Calculated properties

Formula  System  Functional  Remark  Result
Σ25 (710)[001] symmetric tilt grain boundary in bcc Ta  -  r2SCAN + Landauer transport  this method missed its lab check  resistance-area product 0.461 fΩ m²; mean electron reflectivity 45.0 %; specific Landauer conductance (per unit area) 0.9759 ×10¹⁵ S/m²
fcc Ir(111) / Pd3Si-terminated Fe2P-type Pd2Si(0001) junction  stack order bottom → top, 16:3 coincidence-lattice match, strained by at most 1.5%, twist angle 21° between consecutive crystals' close-packed rows  LAK + Landauer transport  the same calculation in r2SCAN missed its lab check on sharp joins of pure metals; an idealized interface  resistance-area product 2.54 fΩ m²; electron reflection coefficient R (mean), bottom Ir side incidence 85.6 %; R̄ (incident from the upper Pd₂Si) 46.8 %; specific Landauer conductance (per unit area) 0.2604 ×10¹⁵ S/m²
Al substituting for Ni at the asymmetric 52.2° grain boundary (3 -4 0)/(2 -11 10) (Σ75) in CsCl-type NiAl  lowest arrangement found, 3.25 antisite atoms per nm²  LAK + Landauer transport  the same calculation in r2SCAN missed its lab check on pure metals' clean boundaries; may not be converged  resistance-area product 0.820 fΩ m²; average electron reflection coefficient, incident from the (3 -4 0) grain 45.5 %; average electron reflection coefficient, incident from the (2 -11 10) grain 46.1 %; specific Landauer conductance (per unit area) 0.5582 ×10¹⁵ S/m²
NiAl(110)/TaN(111)/NiAl(110) sandwich with CsCl-type NiAl and 11 atomic planes of Ta-terminated rock-salt TaN  bottom/middle/top, surface cell ratio 8:11:8, ε_max = 2.4%, in-plane rotation of close-packed rows between adjacent crystals 8° (lower interface), 8° (upper interface)  LAK + Landauer transport  the same calculation in r2SCAN missed its lab check on sharp joins of pure metals; an idealized interface; a layer is distorted or partly rebuilt; a lower structure may exist  resistance-area product 3.14 fΩ m²; mean electron reflectivity 76.3 %; specific Landauer conductance (per unit area) 0.2433 ×10¹⁵ S/m²
stack of hcp titanium (0001) topped by hcp ruthenium (0001)  min. energy of 3 small samples, bottom → top, 13:16 in-plane cells, strain ε_max = 1.1%, twist θ = 14° between close-packed rows, ~25 at.% randomly swapped between the two interface planes  r2SCAN + Landauer transport  this method missed its lab check on sharp joins of pure metals; the mixing is imposed, and needn't be stable; may not be converged  resistance-area product 1.89 fΩ m²; electron reflection coefficient R (mean), bottom Ti side incidence 48.9 %; R̄ (incident from top Ru) 80.0 %; specific Landauer conductance (per unit area) 0.3400 ×10¹⁵ S/m²
Σ13 (431)[-111] symmetric tilt grain boundary in CsCl-type IrAl  -  r2SCAN + Landauer transport  this method missed its lab check on pure metals' clean boundaries; may not be converged  resistance-area product 9.48 fΩ m²; mean electron reflectivity 74.6 %; specific Landauer conductance (per unit area) 0.07874 ×10¹⁵ S/m²
Rh-Rh contact between fcc (001) faces with interfacial O at 15.6 at/nm²  from bottom to top, no twist between close-packed directions  r2SCAN + Landauer transport  this method missed its lab check on sharp joins of pure metals; an idealized interface  resistance-area product 0.649 fΩ m²; mean electron reflectivity 60.6 %; specific Landauer conductance (per unit area) 0.9333 ×10¹⁵ S/m²
Σ3 asymmetric tilt grain boundary in face-centred cubic iridium that joins an (33-1) plane to an (1 1 13) plane about the [1-10] tilt axis  -  PBEsol + Landauer transport  the same calculation in r2SCAN missed its lab check  resistance-area product 0.396 fΩ m²; average electron reflection coefficient, incident from the (33-1) grain 43.9 %; average electron reflection coefficient, incident from the (1 1 13) grain 45.0 %; specific Landauer conductance (per unit area) 1.122 ×10¹⁵ S/m²
hcp Ru(0001) / 7.1 Cl atoms per nm² / fcc Rh(111) junction  bottom-to-top order, ≤0.3% strain, close-packed directions aligned  PBEsol + Landauer transport  the same calculation in r2SCAN missed its lab check on sharp joins of pure metals; an idealized interface  resistance-area product 1.06 fΩ m²; electron reflection coefficient R (mean), bottom Ru side incidence 63.1 %; R̄ (incident from top Rh) 71.0 %; specific Landauer conductance (per unit area) 0.6297 ×10¹⁵ S/m²
(31-42) twin boundary in WC-type WC  -  LAK + Landauer transport  the same calculation in r2SCAN missed its lab check on pure metals' clean boundaries  resistance-area product 7.55 fΩ m²; mean electron reflectivity 61.0 %; specific Landauer conductance (per unit area) 0.08084 ×10¹⁵ S/m²
(40-41) twinning boundary in the WC-type phase of MoP  -  PBEsol + Landauer transport  the same calculation in r2SCAN missed its lab check on pure metals' clean boundaries  resistance-area product 3.20 fΩ m²; mean electron reflectivity 66.7 %; specific Landauer conductance (per unit area) 0.2085 ×10¹⁵ S/m²
the (11-21) twin boundary in WC-type TaN  -  PBEsol + SOC + Landauer transport  the same calculation in r2SCAN missed its lab check on pure metals' clean boundaries; sensitive to the cell, as the crystal has few channels; may not be converged  resistance-area product 272 fΩ m²; mean electron reflectivity 82.1 %; specific Landauer conductance (per unit area) 0.003020 ×10¹⁵ S/m²
Σ67 (972)[-111] symmetric tilt grain boundary in fcc Cu  -  r2SCAN + Landauer transport  this method missed its lab check  resistance-area product 0.130 fΩ m²; mean electron reflectivity 13.1 %; specific Landauer conductance (per unit area) 1.009 ×10¹⁵ S/m²
the bcc Mo(110) / Lu-terminated C15 Al2Lu(111) junction  listed from the bottom up, matched at 14:4 surface cells, strained by up to 2.9%, close-packed rows parallel  r2SCAN + Landauer transport  this method missed its lab check on sharp joins of pure metals; an idealized interface; it has moments that may be an artifact  resistance-area product 2.19 fΩ m²; electron reflection coefficient R (mean), bottom Mo side incidence 75.3 %; R̄ (incident from the upper Al₂Lu) 48.0 %; specific Landauer conductance (per unit area) 0.2817 ×10¹⁵ S/m²
junction formed by inserting 2 atomic layers of (110)-oriented bcc tantalum between two (110) faces of bcc tungsten  bottom-to-top order, ≤2.7% strain, close-packed directions aligned  LAK + Landauer transport  the same calculation in r2SCAN missed its lab check on sharp joins of pure metals; an idealized interface  resistance-area product 1.41 fΩ m²; mean electron reflectivity 48.9 %; specific Landauer conductance (per unit area) 0.3471 ×10¹⁵ S/m²
the bcc W(110) / Mo-terminated A15 Mo3Al(001) junction  listed from the bottom up, matched at 14:4 surface cells, strained by up to 2.6%, close-packed rows parallel  PBEsol + Landauer transport  the same calculation in r2SCAN missed its lab check on sharp joins of pure metals; an idealized interface; may not be converged  resistance-area product 2.32 fΩ m²; electron reflection coefficient R (mean), bottom W side incidence 70.3 %; R̄ (incident from the upper Mo₃Al) 53.1 %; specific Landauer conductance (per unit area) 0.2662 ×10¹⁵ S/m²